First-principles data

1. non-crystalline Ga-Zn oxide of metal composition Ga:Zn = 1:5, O atom (bonded to 1 Ga and 3 Zn; 2.83 Å from the defect) at an O vacancy (charge +2; the missing O was bonded to 4 Zn; nearest metals Zn at 2.0 Å, Zn at 2.2 Å, Zn at 2.6 Å, Zn at 2.9 Å and Zn at 3.3 Å): r2SCAN meta-GGA (remark: not checked against measurements; a learned potential made the glass; without the cell's charged background, about 0.2 eV higher per unit of positive charge; with the core hole its sign may differ) initial-state O 1s core-level binding energy shift relative to the O average in the defect-free film 0.70 eV, initial-state contribution to the O 1s binding energy shift, referenced to the same atom with no defect present 0.40 eV
2. non-crystalline In-Ga oxide of metal composition In:Ga = 3:1, O atom (bonded to 4 In; 3.38 Å from the defect) at an O vacancy with one H 2.3 Å away (charge -1; as H on metal; the missing O was bonded to 3 In; the metals nearest to the vacant site are In at 1.3 Å, In at 2.0 Å, In at 2.5 Å, In at 3.7 Å and In at 3.8 Å): r2SCAN meta-GGA (remark: not checked against measurements; a learned potential made the glass; the structure isn't a minimum in HSE06; it may ionize in a larger cell; metals trap two of the electrons, and in HSE06 such forms are almost never as stable as charge +1; without the cell's charged background, about 0.2 eV higher per unit of positive charge; with the core hole its sign may differ) initial-state O 1s core-level binding energy shift relative to the O average in the defect-free film 0.15 eV, initial-state contribution to the O 1s binding energy shift, referenced to the same atom with no defect present 0.00 eV
3. a-In–Ga–Zn–O with cation ratio In:Ga:Zn = 1:4:1, O atom (bonded to 3 Ga; 2.90 Å from the defect) at interstitial H (charge -1; as a hydroxyl; nearest metals Ga at 2.4 Å, Ga at 2.5 Å, Ga at 2.6 Å, Ga at 3.0 Å and In at 3.1 Å): r2SCAN meta-GGA (remark: not checked against measurements; a learned potential made the glass; metals trap two of the electrons, and in HSE06 such forms are almost never as stable as charge +1; without the cell's charged background, about 0.2 eV higher per unit of positive charge; with the core hole its sign may differ) initial-state O 1s core-level binding energy shift relative to the O average in the defect-free film 0.67 eV, initial-state contribution to the O 1s binding energy shift, referenced to the same atom with no defect present 0.03 eV
4. a-In–Ga–Zn–O with cation ratio In:Ga:Zn = 3:1:1, O atom (bonded to 4 Zn; 3.21 Å from the defect) at an O vacancy with one H 2.1 Å away (charge -1; as H on metal; the missing O was bonded to 1 In and 3 Zn; the metals nearest to the vacant site are Zn at 1.6 Å, Zn at 1.9 Å, In at 2.0 Å, Zn at 2.7 Å and Zn at 3.3 Å): r2SCAN meta-GGA (remark: not checked against measurements; a learned potential made the glass; it may ionize in a larger cell; metals trap two of the electrons, and in HSE06 such forms are almost never as stable as charge +1; without the cell's charged background, about 0.2 eV higher per unit of positive charge; with the core hole its sign may differ) initial-state O 1s core-level binding energy shift relative to the O average in the defect-free film 0.40 eV, initial-state contribution to the O 1s binding energy shift, referenced to the same atom with no defect present 0.03 eV
5. amorphous Ga2O3, O atom (neighbours Ga at 1.77 Å (which has 4 O), Ga at 1.83 Å (4 O), Ga at 2.19 Å (6 O); 3.29 Å from the defect) at an O vacancy holding one H (charge +1; as H on metal; the missing O was bonded to 3 Ga; nearest metals Ga at 1.7 Å, Ga at 1.9 Å, Ga at 2.8 Å, Ga at 2.9 Å and Ga at 3.2 Å): r2SCAN meta-GGA (remark: not checked against measurements; a learned potential made the glass; without the cell's charged background, about 0.2 eV higher per unit of positive charge; with the core hole its sign may differ) initial-state O 1s core-level binding energy shift relative to the O average in the defect-free film 0.21 eV, initial-state contribution to the O 1s binding energy shift, referenced to the same atom with no defect present 0.41 eV
6. non-crystalline In-Ga oxide of metal composition In:Ga = 2:1, O atom (bonded to 2 In and 2 Ga; 3.22 Å from the defect) at an O vacancy holding one H (charge +1; as H on metal; the missing O was bonded to 2 In and 1 Ga; nearest metals Ga at 1.9 Å, In at 2.3 Å, In at 2.6 Å, In at 3.2 Å and In at 3.4 Å): r2SCAN meta-GGA (remark: not checked against measurements; a learned potential made the glass; without the cell's charged background, about 0.2 eV higher per unit of positive charge; with the core hole its sign may differ) initial-state O 1s core-level binding energy shift relative to the O average in the defect-free film 0.44 eV, initial-state contribution to the O 1s binding energy shift, referenced to the same atom with no defect present 0.05 eV
7. non-crystalline In-Zn oxide of metal composition In:Zn = 5:1, O atom (bonded to 3 In; 3.98 Å from the defect) at interstitial H (charge -1; as a hydroxyl; nearest metals Zn at 2.5 Å, In at 2.6 Å, In at 2.6 Å, In at 2.7 Å and In at 3.1 Å): r2SCAN meta-GGA (remark: not checked against measurements; a learned potential made the glass; it may ionize in a larger cell; metals trap two of the electrons, and in HSE06 such forms are almost never as stable as charge +1; includes a lasting rearrangement of the glass; without the cell's charged background, about 0.2 eV higher per unit of positive charge; with the core hole its sign may differ) initial-state O 1s core-level binding energy shift relative to the O average in the defect-free film -0.37 eV, initial-state contribution to the O 1s binding energy shift, referenced to the same atom with no defect present -0.09 eV
8. amorphous In-Zn oxide (In:Zn = 1:3), O atom (neighbours Zn at 1.89 Å (which has 4 O), Zn at 1.93 Å (4 O), Zn at 2.09 Å (4 O), In at 2.11 Å (5 O)), defect-free, quenched sample 6: r2SCAN meta-GGA (remark: not checked against measurements; a learned potential made the glass) initial-state O 1s core-level binding energy shift relative to the O average in the defect-free film -0.15 eV
9. non-crystalline In-Ga oxide of metal composition In:Ga = 1:1, O atom (bonded to 3 In; 3.03 Å from the defect) at an O vacancy (charge 0; the missing O was bonded to 2 In and 2 Ga; nearest metals In at 2.0 Å, Ga at 2.0 Å, Ga at 2.4 Å, In at 2.9 Å and In at 3.4 Å): r2SCAN meta-GGA (remark: not checked against measurements; a learned potential made the glass; with the core hole its sign may differ) initial-state O 1s core-level binding energy shift relative to the O average in the defect-free film -0.19 eV, initial-state contribution to the O 1s binding energy shift, referenced to the same atom with no defect present 0.17 eV
10. a-In–Ga–Zn–O with cation ratio In:Ga:Zn = 3:2:1, O atom (bonded to 2 In and 2 Zn; 2.94 Å from the defect) at interstitial H (charge -1; as H on metal; nearest metals Ga at 1.6 Å, In at 2.3 Å, Zn at 2.7 Å, In at 2.8 Å and In at 3.3 Å): r2SCAN meta-GGA (remark: not checked against measurements; a learned potential made the glass; usually not the lowest form at this charge; without the cell's charged background, about 0.2 eV higher per unit of positive charge; with the core hole its sign may differ) initial-state O 1s core-level binding energy shift relative to the O average in the defect-free film -0.04 eV, initial-state contribution to the O 1s binding energy shift, referenced to the same atom with no defect present 0.08 eV
11. amorphous In-Ga-Zn oxide (In:Ga:Zn = 2:1:1), O atom (bonded to 1 In and 2 Ga; 3.14 Å from the defect) at an O vacancy (charge 0; the missing O was bonded to 1 In and 2 Ga; nearest metals Ga at 1.1 Å, Ga at 1.7 Å, In at 2.6 Å, In at 3.0 Å and Zn at 3.3 Å): r2SCAN meta-GGA (remark: not checked against measurements; a learned potential made the glass; with the core hole its sign may differ) initial-state O 1s core-level binding energy shift relative to the O average in the defect-free film -0.33 eV, initial-state contribution to the O 1s binding energy shift, referenced to the same atom with no defect present -0.30 eV
12. a-In–Ga–Zn–O with cation ratio In:Ga:Zn = 1:3:2, O atom (bonded to 1 In, 1 Ga and 2 Zn; 3.36 Å from the defect) at an O vacancy (charge 0; the missing O was bonded to 1 In and 2 Ga; nearest metals Ga at 1.8 Å, In at 1.8 Å, Ga at 2.8 Å, Ga at 3.3 Å and Zn at 3.3 Å): r2SCAN meta-GGA (remark: not checked against measurements; a learned potential made the glass; with the core hole its sign may differ) initial-state O 1s core-level binding energy shift relative to the O average in the defect-free film 0.57 eV, initial-state contribution to the O 1s binding energy shift, referenced to the same atom with no defect present -0.11 eV
13. a-In–Ga–Zn–O with cation ratio In:Ga:Zn = 2:1:2, O atom (bonded to 3 In and 1 Ga; 3.62 Å from the defect) at an O vacancy (charge +2; the missing O was bonded to 2 In and 1 Ga; nearest metals Ga at 2.0 Å, In at 2.2 Å, In at 2.5 Å, Ga at 3.3 Å and Zn at 3.6 Å): r2SCAN meta-GGA (remark: not checked against measurements; a learned potential made the glass; includes a lasting rearrangement of the glass; without the cell's charged background, about 0.2 eV higher per unit of positive charge; with the core hole its sign may differ) initial-state O 1s core-level binding energy shift relative to the O average in the defect-free film 0.17 eV, initial-state contribution to the O 1s binding energy shift, referenced to the same atom with no defect present 0.38 eV
14. non-crystalline In-Ga oxide of metal composition In:Ga = 1:5, O atom (bonded to 3 Ga; 3.62 Å from the defect) at interstitial H (charge +1; as a hydroxyl; nearest metals Ga at 2.3 Å, Ga at 2.6 Å, Ga at 2.8 Å, Ga at 2.8 Å and Ga at 2.8 Å): r2SCAN meta-GGA (remark: not checked against measurements; a learned potential made the glass; without the cell's charged background, about 0.2 eV higher per unit of positive charge; with the core hole its sign may differ) initial-state O 1s core-level binding energy shift relative to the O average in the defect-free film 0.71 eV, initial-state contribution to the O 1s binding energy shift, referenced to the same atom with no defect present 0.09 eV
15. a-In–Ga–Zn–O with cation ratio In:Ga:Zn = 3:1:2, O atom (bonded to 1 In and 3 Zn; 3.38 Å from the defect) at an O vacancy (charge +2; the missing O was bonded to 2 In and 1 Zn; nearest metals Zn at 2.2 Å, In at 2.6 Å, In at 2.6 Å, Zn at 2.9 Å and In at 3.1 Å): r2SCAN meta-GGA (remark: not checked against measurements; a learned potential made the glass; without the cell's charged background, about 0.2 eV higher per unit of positive charge; with the core hole its sign may differ) initial-state O 1s core-level binding energy shift relative to the O average in the defect-free film -0.13 eV, initial-state contribution to the O 1s binding energy shift, referenced to the same atom with no defect present 0.39 eV
16. a-In–Ga–Zn–O with cation ratio In:Ga:Zn = 4:1:1, O atom (bonded to 2 In, 1 Ga and 1 Zn; 3.98 Å from the defect) at an O vacancy holding one H (charge -1; as H on metal; the missing O was bonded to 4 In; nearest metals In at 1.8 Å, In at 2.1 Å, In at 2.5 Å, In at 2.5 Å and Ga at 3.4 Å): r2SCAN meta-GGA (remark: not checked against measurements; a learned potential made the glass; it may ionize in a larger cell; metals trap two of the electrons, and in HSE06 such forms are almost never as stable as charge +1; without the cell's charged background, about 0.2 eV higher per unit of positive charge; with the core hole its sign may differ) initial-state O 1s core-level binding energy shift relative to the O average in the defect-free film -0.21 eV, initial-state contribution to the O 1s binding energy shift, referenced to the same atom with no defect present -0.22 eV
17. amorphous In-Zn oxide (In:Zn = 1:2), O atom (bonded to 4 Zn; 3.13 Å from the defect) at an O vacancy (charge 0; the missing O was bonded to 1 In and 3 Zn; nearest metals Zn at 1.6 Å, In at 1.6 Å, Zn at 2.2 Å, Zn at 2.8 Å and In at 3.3 Å): r2SCAN meta-GGA (remark: not checked against measurements; a learned potential made the glass; it may ionize in a larger cell; with the core hole its sign may differ) initial-state O 1s core-level binding energy shift relative to the O average in the defect-free film 0.39 eV, initial-state contribution to the O 1s binding energy shift, referenced to the same atom with no defect present -0.09 eV
18. amorphous In-Ga-Zn oxide (In:Ga:Zn = 2:1:3), O atom (bonded to 1 In, 1 Ga and 2 Zn; 2.80 Å from the defect) at interstitial H (charge -1; as a hydroxyl; nearest metals Zn at 2.3 Å, Zn at 2.4 Å, Ga at 2.7 Å, Zn at 2.9 Å and Ga at 3.0 Å): r2SCAN meta-GGA (remark: not checked against measurements; a learned potential made the glass; it may ionize in a larger cell; metals trap two of the electrons, and in HSE06 such forms are almost never as stable as charge +1; without the cell's charged background, about 0.2 eV higher per unit of positive charge; with the core hole its sign may differ) initial-state O 1s core-level binding energy shift relative to the O average in the defect-free film -0.29 eV, initial-state contribution to the O 1s binding energy shift, referenced to the same atom with no defect present -0.41 eV
19. amorphous phase of InGaZnO₄ (3 K/ps quench), O atom (bonded to 1 In, 1 Ga and 2 Zn; 3.61 Å from the defect) at an O vacancy holding one H (charge -1; as H on metal; the missing O was bonded to 3 Ga; nearest metals Ga at 1.7 Å, Ga at 2.0 Å, Ga at 2.2 Å, Ga at 3.0 Å and Zn at 3.3 Å): r2SCAN meta-GGA (remark: not checked against measurements; a learned potential made the glass; metals trap two of the electrons, and in HSE06 such forms are almost never as stable as charge +1; without the cell's charged background, about 0.2 eV higher per unit of positive charge; with the core hole its sign may differ) initial-state O 1s core-level binding energy shift relative to the O average in the defect-free film 0.04 eV, initial-state contribution to the O 1s binding energy shift, referenced to the same atom with no defect present -0.22 eV
20. amorphous Ga-Zn oxide (Ga:Zn = 2:1), O atom (bonded to 3 Ga; 3.24 Å from the defect) at an O vacancy holding one H (charge -1; as H on metal; the missing O was bonded to 2 Ga and 2 Zn; nearest metals Ga at 1.6 Å, Ga at 2.1 Å, Zn at 2.4 Å, Zn at 3.3 Å and Zn at 3.4 Å): r2SCAN meta-GGA (remark: not checked against measurements; a learned potential made the glass; metals trap two of the electrons; includes a lasting rearrangement of the glass; without the cell's charged background, about 0.2 eV higher per unit of positive charge; with the core hole its sign may differ) initial-state O 1s core-level binding energy shift relative to the O average in the defect-free film 0.47 eV, initial-state contribution to the O 1s binding energy shift, referenced to the same atom with no defect present 0.01 eV
21. a-In–Ga–Zn–O with cation ratio In:Ga:Zn = 5:1:6, O atom (bonded to 2 In and 1 Ga; 2.95 Å from the defect) at an O vacancy (charge +2; the missing O was bonded to 2 In and 2 Zn; nearest metals Zn at 2.2 Å, In at 2.2 Å, Zn at 2.6 Å, In at 2.6 Å and Ga at 3.3 Å): r2SCAN meta-GGA (remark: not checked against measurements; a learned potential made the glass; without the cell's charged background, about 0.2 eV higher per unit of positive charge; with the core hole its sign may differ) initial-state O 1s core-level binding energy shift relative to the O average in the defect-free film 0.49 eV, initial-state contribution to the O 1s binding energy shift, referenced to the same atom with no defect present 0.20 eV
22. a-In–Ga–Zn–O with cation ratio In:Ga:Zn = 1:3:6, O atom (bonded to 1 In, 1 Ga and 2 Zn; 2.64 Å from the defect) at an O vacancy holding two H (charge 0; as two H on metals; the missing O was bonded to 3 In and 1 Zn; nearest metals Zn at 2.3 Å, In at 2.3 Å, In at 2.4 Å, In at 2.5 Å and In at 3.0 Å): r2SCAN meta-GGA (remark: not checked against measurements; a learned potential made the glass; with the core hole its sign may differ) initial-state O 1s core-level binding energy shift relative to the O average in the defect-free film -0.01 eV, initial-state contribution to the O 1s binding energy shift, referenced to the same atom with no defect present -0.06 eV
23. non-crystalline In-Ga oxide of metal composition In:Ga = 1:2, O atom (bonded to 1 In and 2 Ga; 2.62 Å from the defect) at an O vacancy (charge 0; the missing O was bonded to 3 Ga; nearest metals Ga at 1.5 Å, Ga at 1.5 Å, Ga at 2.4 Å, Ga at 3.0 Å and Ga at 3.0 Å): r2SCAN meta-GGA (remark: not checked against measurements; a learned potential made the glass; with the core hole its sign may differ) initial-state O 1s core-level binding energy shift relative to the O average in the defect-free film -0.32 eV, initial-state contribution to the O 1s binding energy shift, referenced to the same atom with no defect present 0.08 eV
24. amorphous In-Zn oxide (In:Zn = 2:1), O atom (bonded to 2 In and 2 Zn; 3.42 Å from the defect) at an O vacancy holding one H (charge -1; as H on metal; the missing O was bonded to 4 In; nearest metals In at 2.0 Å, In at 2.2 Å, In at 2.3 Å, In at 2.6 Å and Zn at 3.5 Å): r2SCAN meta-GGA (remark: not checked against measurements; a learned potential made the glass; it may ionize in a larger cell; metals trap two of the electrons, and in HSE06 such forms are almost never as stable as charge +1; without the cell's charged background, about 0.2 eV higher per unit of positive charge; with the core hole its sign may differ) initial-state O 1s core-level binding energy shift relative to the O average in the defect-free film 0.54 eV, initial-state contribution to the O 1s binding energy shift, referenced to the same atom with no defect present -0.09 eV
25. a-In–Ga–Zn–O with cation ratio In:Ga:Zn = 5:1:3, O atom (bonded to 2 In and 1 Ga; 3.40 Å from the defect) at an O vacancy (charge 0; the missing O was bonded to 4 In; nearest metals In at 1.8 Å, In at 1.9 Å, In at 1.9 Å, In at 3.6 Å and In at 3.7 Å): r2SCAN meta-GGA (remark: not checked against measurements; a learned potential made the glass; with the core hole its sign may differ) initial-state O 1s core-level binding energy shift relative to the O average in the defect-free film -0.11 eV, initial-state contribution to the O 1s binding energy shift, referenced to the same atom with no defect present -0.22 eV
26. amorphous In-Ga-Zn oxide (In:Ga:Zn = 2:3:1), O atom (bonded to 1 In, 1 Ga and 2 Zn; 3.37 Å from the defect) at an O vacancy holding one H (charge +1; as H on metal; the missing O was bonded to 1 In, 1 Ga and 1 Zn; nearest metals In at 1.7 Å, Zn at 2.1 Å, Ga at 2.4 Å, In at 3.2 Å and In at 3.4 Å): r2SCAN meta-GGA (remark: not checked against measurements; a learned potential made the glass; includes a lasting rearrangement of the glass; without the cell's charged background, about 0.2 eV higher per unit of positive charge; with the core hole its sign may differ) initial-state O 1s core-level binding energy shift relative to the O average in the defect-free film -0.14 eV, initial-state contribution to the O 1s binding energy shift, referenced to the same atom with no defect present -0.03 eV
27. non-crystalline Ga-Zn oxide of metal composition Ga:Zn = 1:2, O atom (bonded to 2 Ga and 1 Zn; 3.43 Å from the defect) at an O vacancy holding two H (charge +2; as one H on metal and a hydroxyl; the missing O was bonded to 4 Zn; nearest metals Zn at 1.8 Å, Zn at 1.9 Å, Zn at 2.1 Å, Zn at 2.4 Å and Zn at 3.4 Å): r2SCAN meta-GGA (remark: not checked against measurements; a learned potential made the glass; without the cell's charged background, about 0.2 eV higher per unit of positive charge; with the core hole its sign may differ) initial-state O 1s core-level binding energy shift relative to the O average in the defect-free film -0.06 eV, initial-state contribution to the O 1s binding energy shift, referenced to the same atom with no defect present -0.10 eV
28. non-crystalline In-Zn oxide of metal composition In:Zn = 1:1, O atom (bonded to 1 In and 2 Zn; to 2 In and 2 Zn without the defect; 2.84 Å from the defect) at an O vacancy with one H 3.4 Å away (charge -1; as H on metal; the missing O was bonded to 3 In and 1 Zn; the metals nearest to the vacant site are Zn at 1.6 Å, In at 1.9 Å, In at 1.9 Å, In at 2.8 Å and In at 3.4 Å): r2SCAN meta-GGA (remark: not checked against measurements; a learned potential made the glass; it may ionize in a larger cell; metals trap two of the electrons, and in HSE06 such forms are almost never as stable as charge +1; without the cell's charged background, about 0.2 eV higher per unit of positive charge; with the core hole its sign may differ) initial-state O 1s core-level binding energy shift relative to the O average in the defect-free film -0.29 eV, initial-state contribution to the O 1s binding energy shift, referenced to the same atom with no defect present 0.03 eV
29. non-crystalline Ga-Zn oxide of metal composition Ga:Zn = 5:1, O atom (bonded to 1 Ga and 2 Zn; 3.55 Å from the defect) at an O vacancy (charge 0; the missing O was bonded to 3 Ga; nearest metals Ga at 1.5 Å, Ga at 1.6 Å, Ga at 2.3 Å, Ga at 3.4 Å and Ga at 3.4 Å): r2SCAN meta-GGA (remark: not checked against measurements; a learned potential made the glass; with the core hole its sign may differ) initial-state O 1s core-level binding energy shift relative to the O average in the defect-free film -0.32 eV, initial-state contribution to the O 1s binding energy shift, referenced to the same atom with no defect present 0.04 eV
30. a-In–Ga–Zn–O with cation ratio In:Ga:Zn = 1:1:2, O atom (bonded to 2 In and 2 Zn; 3.30 Å from the defect) at interstitial H (charge +1; as a hydroxyl; nearest metals Ga at 2.5 Å, In at 2.7 Å, Zn at 2.7 Å, Zn at 2.7 Å and Zn at 2.9 Å): r2SCAN meta-GGA (remark: not checked against measurements; a learned potential made the glass; without the cell's charged background, about 0.2 eV higher per unit of positive charge; with the core hole its sign may differ) initial-state O 1s core-level binding energy shift relative to the O average in the defect-free film -0.12 eV, initial-state contribution to the O 1s binding energy shift, referenced to the same atom with no defect present 0.06 eV
31. non-crystalline Ga-Zn oxide of metal composition Ga:Zn = 1:1, O atom (bonded to 1 Ga and 2 Zn; 3.42 Å from the defect) at an O vacancy with one H 3.9 Å away (charge -1; as H on metal; the missing O was bonded to 3 Ga; the metals nearest to the vacant site are Ga at 1.3 Å, Ga at 1.5 Å, Zn at 1.8 Å, Zn at 3.2 Å and Zn at 3.3 Å): r2SCAN meta-GGA (remark: not checked against measurements; a learned potential made the glass; metals trap two of the electrons; without the cell's charged background, about 0.2 eV higher per unit of positive charge; with the core hole its sign may differ) initial-state O 1s core-level binding energy shift relative to the O average in the defect-free film -0.48 eV, initial-state contribution to the O 1s binding energy shift, referenced to the same atom with no defect present -0.42 eV